Simulation summary

With PET-OMAD-S (machine-learned potential), we obtain for Ga3B3As4Sb2 (No. 156) a Hill shear modulus of 50.08 GPa, a VRH-averaged elastic modulus E of 125.2 GPa, a single-crystal elastic constant C11 of 153.7 GPa, a single-crystal elastic constant C12 of 50.36 GPa, a single-crystal elastic constant C13 of 39.52 GPa and a single-crystal elastic constant C33 of 185.7 GPa. With MACE-MPA-0 (machine-learned potential), we obtain for Sc4Sn3Ge (No. 25) a Hill shear modulus of 39.59 GPa, a VRH-averaged elastic modulus E of 100.6 GPa, a VRH Poisson's ratio of 0.271, an aggregate compressional wave velocity VP of 4.759 km s⁻¹, an aggregate shear-wave velocity VS of 2.668 km s⁻¹ and a Debye temperature derived from elastic moduli of 312.2 K. With SevenNet-l3i5 (machine-learned potential), we obtain for Ta5Al2C3 (No. 166) a Hill shear modulus of 77.24 GPa, a VRH-averaged elastic modulus E of 204.6 GPa, a single-crystal elastic constant C11 of 290.0 GPa, a single-crystal elastic constant C12 of 138.3 GPa, a single-crystal elastic constant C13 of 149.7 GPa and a single-crystal elastic constant C33 of 291.3 GPa. Calculations on LiNbRhAl (F-43m) with DFT (r2SCAN) yield a Hill shear modulus of 90.70 GPa, a VRH-averaged elastic modulus E of 229.1 GPa, a single-crystal elastic constant C11 of 239.3 GPa, a single-crystal elastic constant C12 of 122.0 GPa and a single-crystal elastic constant C44 of 121.5 GPa. Calculations on chalcopyrite lithium indium ditelluride (No. 122) with DFT-PBEsol yield a Hill shear modulus of 10.32 GPa, a VRH-averaged elastic modulus E of 27.35 GPa, a single-crystal elastic constant C11 of 33.23 GPa, a single-crystal elastic constant C12 of 19.84 GPa and a single-crystal elastic constant C13 of 22.69 GPa. With PET-OMat-S (machine-learned potential), we obtain for VCu5 (No. 65) a Hill shear modulus of 43.91 GPa, a VRH-averaged elastic modulus E of 118.8 GPa, a VRH Poisson's ratio of 0.352, an aggregate compressional wave velocity VP of 4.823 km s⁻¹, an aggregate shear-wave velocity VS of 2.302 km s⁻¹ and a Debye temperature derived from elastic moduli of 333.8 K. With MACE-MPA-0 (machine-learned potential), we obtain for K2InBiBr6 (No. 146) a Hill shear modulus of 4.96 GPa, a VRH-averaged elastic modulus E of 13.45 GPa, a single-crystal elastic constant C11 of 23.94 GPa, a single-crystal elastic constant C12 of 13.77 GPa, a single-crystal elastic constant C13 of 12.67 GPa and a single-crystal elastic constant C33 of 16.65 GPa. With DFT (LDA), we obtain for Ca8Rh (No. 225) a Hill shear modulus of 10.83 GPa, a VRH-averaged elastic modulus E of 28.32 GPa, a single-crystal elastic constant C11 of 32.54 GPa, a single-crystal elastic constant C12 of 20.49 GPa, a single-crystal elastic constant C44 of 16.03 GPa and a VRH Poisson's ratio of 0.307.